First-principles data

We ran r²SCAN on Al3NP2 (P-4m2) (uniaxially strained by +1.5% along [001]) and found that its energy difference ΔE with respect to the unstrained lattice is 1.031 meV atom⁻¹ and its uniaxial stress (tension positive) is 1.428 GPa.
When trirutile ZnTa2O6 (uniaxially strained by +1.5% along [001]) is calculated with r2SCAN+D3(BJ), the mean high-frequency relative permittivity is 5.132, the static refractive index n(0) averaged over directions is 2.265 and the birefringence Δn (ne − no) is 0.087.
When MgYAu2Zn2 (P-3m1) is calculated with PBEsol, the electronic DOS in a window of about ±0.2 eV centered on the Fermi energy is 0.452 states/eV per atom, the Hill-averaged shear modulus GH is 34.99 GPa, the Young's modulus (Voigt–Reuss–Hill average) is 93.37 GPa, the elastic constant C11 is 177.9 GPa, the elastic constant C12 is 95.45 GPa and the elastic constant C13 is 56.92 GPa.
When HfSn2PtS8 (C2/m) is calculated with GLLB-SC, the me* is 0.43 m_e.
When SrCa2Ga2As4 (C2/m) is calculated with PET-OMat-S (machine-learned potential), the formation energy per atom is -0.80 eV atom⁻¹.
We ran HISS on AgTlSe2 (R-3m) (remark: without LO-TO splitting) and found that its top zone-centre optical mode is 141 cm-1.
When VRhGe (F-43m) is calculated with LDA (remark: without LO-TO splitting), the top zone-centre optical mode is 264 cm-1.
We ran HSE06 on YGaCO (R-3m) (cell parameters taken from YAlCO) and found that its calculated band gap is 1.61 eV.
When SnHfSiGeO7 (P1) (-3.6% uniaxial strain along [001]) is calculated with rev-vdW-DF2, the volume per atom is 13.1 A^3/atom.
When HfNbCGa (P63mc) is calculated with r²SCAN, the phonon-induced electrical resistivity parallel to the basal plane at 300 K is 24.30 μΩ·cm, the phonon-limited resistivity along the c axis at 300 K is 22.25 μΩ·cm, the λep is 0.275 and the 300 K electron mean free path is 9.521 nm.
When Au3Ga3SSe5 (Cm) is calculated with r²SCAN (remark: doubtful: it includes the strain energy of another functional's geometry), the formation energy per atom is -0.31 eV atom⁻¹.
We ran HSE06 on CdBe3S3Se (Pmm2) (+3% uniaxial strain along [100]) and found that its calculated direct band gap is 3.484 eV, its energy difference ΔE with respect to the unstrained lattice is 5.717 meV atom⁻¹ and its uniaxial stress (tension positive) is 3.448 GPa.